Formula & Space group & Method & Remark & Result \\
\hline
Hf3GeO8 & I-42m & hybrid DFT (HSE06) & - & calculated smallest direct band-gap energy E_g,dir 6.57 eV; crystal density 9.44 g/cc \\
La4Mn3O12 & Im-3m & DFT (r2SCAN) & - & crystal density 6.79 g/cc; cohesive energy 6.04 eV per atom \\
HoHfTa3C5 & R3m & DFT-PBE & 4f moments left out & net spin moment 0.00 μ_B/atom \\
Ni3Pd3Si2B & P-62m & DFT (r2SCAN) & - & volume per atom 11.6 Å3/atom \\